Simulation summary

* C₃Nb₃Ti(11-20) surface (R3m, no. 160), 4.6 Å film: HSE06 (remark: doubtful: the k-mesh, or the interpolation on it, may be too coarse) density of states within about 0.2 eV of the Fermi energy 0.411 states/eV per atom
* CoGa₃Zr₂, thin (10-10)-oriented layer, about 9 Å thick (on the ordered crystal's own axes), with Si for the outermost Ga: LDA density of states within about 0.2 eV of the Fermi energy 0.924 states/eV per atom